Simulation summary

Q: What does DFT (PBEsol) give for a (11$\bar{2}$0)-oriented surface of HgBiAs (No. 156) (6.1 Å thick) (remark: doubtful)?
A: The work function is 4.1 eV.

Task: estimate the r2SCAN meta-GGA result for the (100) surface of HfCuSi2 (P4/nmm) (5.5 Å film).
Answer: work function 4.4 eV

Task: estimate the MVS result for the (001) surface of Ti3Ge (Cmcm) (9.1 Å film).
Answer: work function 4.2 eV

Q: What does HSE06 hybrid DFT give for a (1 1 0)-oriented surface of CuAl$_5$ (No. 47) (9.0 Å thick)?
A: The work function is 3.8 eV.

Q: What does r2SCAN meta-GGA give for a (0 0 1)-oriented surface of ZrTiPd (No. 129) (10.5 Å thick)?
A: The work function is 4.2 eV.

Q: What does HSE06 hybrid DFT give for a (0 0 1)-oriented surface of ordered LaHf$_{0.5}$Zr$_{0.5}$Pt (No. 72) (4.7 Å thick)?
A: The work function is 2.7 eV.

Q: What does DFT-LDA give for a (11$\bar{2}$0)-oriented surface of Pt$_2$NiCuAl$_6$ (No. 156) (4.1 Å thick)?
A: The work function is 4.7 eV.

Task: estimate the DFT (PBEsol) result for a (11$\bar{2}$0)-oriented surface of CoCu$_6$Al (No. 166) (6.0 Å thick).
Answer: work function 4.8 eV